Calculated properties

[RPBE] Si vacancy on Si/W-terminated W5Si3-type W5Si3(101), unreconstructed surface (remark: the same calculation in r2SCAN missed its lab check on pure metals' adatoms; its lowest form is W vacancy plus W on Si's site; uses lower magnetic states in which it wasn't relaxed; another, rearranged cut of this plane is lower; this ideal face wouldn't be stable in equilibrium): migration barrier (along [-1-11]) = 1.72 eV, activation energy of diffusion, formation plus migration (along [-1-11], stoichiometric crystal at 300 °C) = 3.52 eV, saddle-point energy relative to the unreconstructed defect (along [-1-11]) = 1.72 eV, migration barrier (across [-1-11]) = 1.78 eV, activation energy of diffusion, formation plus migration (across [-1-11], stoichiometric crystal at 300 °C) = 3.58 eV, migration barrier counted from the lowest metastable state on its path (across [-1-11]) = 1.78 eV
[RPBE on r2SCAN geometries] cubic RuAl (No. 221), Li diffusing by the vacancy mechanism, occupying the Ru lattice site, associated with a missing Ru atom (remark: not checked against measurements; an upper bound; activation energies built on it missed their lab check): migration barrier (in all three dimensions) = 2.15 eV, top of the highest hop in which the guest moves (above the lowest guest-vacancy pair) = 1.09 eV
[GGA-PBEsol] alpha-Al2O3 (No. 167), migration of the N interstitial, path: the lowest for long-range travel, charge -3 (remark: not checked against measurements): migration barrier = 2.28 eV, migration volume (positive if pressure raises the barrier) = 1.5 Å³, slope of the migration barrier with tensile biaxial strain in the (001) plane = 0 meV/%, slope of the migration barrier with tensile strain under uniaxial stress along [100] (minimum over orientations) = -58 meV/%, slope of the migration barrier with tensile strain under uniaxial stress along [100] (maximum over orientations) = 94 meV/%
[RPBE on r2SCAN geometries] hexagonal Zr (No. 194), Ru diffusing by the vacancy mechanism, occupying the Zr lattice site, associated with a missing Zr atom (remark: not checked against measurements): migration barrier (within the (001) plane) = 0.76 eV, top of the highest hop in which the guest moves (above the lowest guest-vacancy pair) = 0.76 eV, solute-vacancy binding energy (positive if they attract) = 0.19 eV
[RPBE] cubic ZrN, migration of the P_N–V_N pair, path: the lowest for long-range travel (remark: not checked against measurements): migration barrier = 3.66 eV, migration volume (positive if pressure raises the barrier) = 4.3 Å³, slope of the migration barrier with tensile biaxial strain in the (001) plane (minimum over orientations) = -367 meV/%, slope of the migration barrier with tensile biaxial strain in the (001) plane (maximum over orientations) = 34 meV/%, slope of the migration barrier with tensile strain under uniaxial stress along [100] (minimum over orientations) = -151 meV/%, slope of the migration barrier with tensile strain under uniaxial stress along [100] (maximum over orientations) = 178 meV/%
[GGA-PBEsol] CaSi (Cmcm), Si on Ca's site paired with one Ca vacancy (remark: the same calculation in r2SCAN missed its lab check on diffusion in compounds; a lower path may exist): migration barrier (along a) = 0.87 eV, activation energy of diffusion, formation plus migration (along a, stoichiometric crystal at 300 °C) = 4.24 eV, migration barrier (along b) = 0.87 eV, activation energy of diffusion, formation plus migration (along b, stoichiometric crystal at 300 °C) = 4.24 eV, migration barrier (along c) = 0.70 eV, activation energy of diffusion, formation plus migration (along c, stoichiometric crystal at 300 °C) = 4.06 eV
[PBEsol on r2SCAN geometries] cubic NiAl (No. 221), Mn diffusing by the vacancy mechanism, occupying the Al lattice site, associated with a missing Al atom (remark: not checked against measurements; activation energies built on it missed their lab check): migration barrier (in all three dimensions) = 2.28 eV, top of the highest hop in which the guest moves (above the lowest guest-vacancy pair) = 2.28 eV
[RPBE] diffusion of the Ni self-interstitial in bulk fluorite NiSi2 (remark: not checked against measurements; a path might leave an antisite behind): migration barrier = 1.40 eV
[r2SCAN meta-GGA] cubic TiN (No. 225), migration of the Pd interstitial (remark: not checked against measurements): migration barrier (in all three dimensions) = 0.57 eV, solution energy at the highest saddle (against bulk Pd) = 10.76 eV
[r2SCAN meta-GGA] diffusion of the Sc vacancy along the Σ5 (310)[001] symmetric tilt grain boundary in L12 Al3Sc (remark: not checked against measurements): migration barrier (along [001]) = 1.52 eV, migration barrier (along [1-30]) = 3.51 eV, migration barrier in the easiest direction minus the bulk's = -2.35 eV, migration barrier in the easiest direction minus the bulk's, plus the segregation energy = -2.75 eV
[GGA-PBEsol] diffusion of the Si vacancy along the (011) twin boundary in MnP-type NiSi (remark: not checked against measurements): migration barrier (along [100]) = 0.90 eV, migration barrier (along [01-1]) = 1.13 eV, migration barrier in the easiest direction minus the bulk's = -0.05 eV, migration barrier in the easiest direction minus the bulk's, plus the segregation energy = -0.34 eV
[GGA-PBEsol] orthorhombic Ni2Si (No. 62), interstitial Ni (remark: the same calculation in r2SCAN missed its lab check on diffusion in compounds): migration barrier (along a) = 0.33 eV, activation energy of diffusion, formation plus migration (along a, stoichiometric crystal at 300 °C) = 3.65 eV, migration barrier (along b) = 0.33 eV, activation energy of diffusion, formation plus migration (along b, stoichiometric crystal at 300 °C) = 3.65 eV, migration barrier (along c) = 0.38 eV, activation energy of diffusion, formation plus migration (along c, stoichiometric crystal at 300 °C) = 3.70 eV
[RPBE on r2SCAN geometries] cubic W (No. 229), Si diffusing by the vacancy mechanism, occupying the W lattice site, associated with a missing W atom (remark: not checked against measurements): migration barrier (in all three dimensions) = 1.79 eV, top of the highest hop in which the guest moves (above the lowest guest-vacancy pair) = 0.22 eV, solute-vacancy binding energy (positive if they attract) = 0.34 eV
[RPBE on r2SCAN geometries] Nb2N (P-31m), Ni migration by the vacancy mechanism, on Nb's site, paired with a vacancy of Nb (remark: not checked against measurements; activation energies built on it missed their lab check): migration barrier (within the (001) plane) = 2.83 eV, upper bound on the migration barrier (in all three dimensions) = 2.90 eV, top of the highest hop in which the guest moves (above the lowest guest-vacancy pair) = 1.37 eV
[PBEsol on r2SCAN geometries] tetragonal WSi2 (No. 139), Si vacancy (V_Si) diffusion, self-diffusion (remark: not checked against measurements; activation energies built on it missed their lab check): migration barrier (within the (001) plane) = 0.67 eV, upper bound on the migration barrier (in all three dimensions) = 1.23 eV
[DD-PBE0] diffusion of the Al interstitial or interstitialcy in bulk diamond-cubic Si, net charge +1 e (remark: not checked against measurements; no finite-size charge correction; not relaxed in its magnetic state): migration barrier = 1.20 eV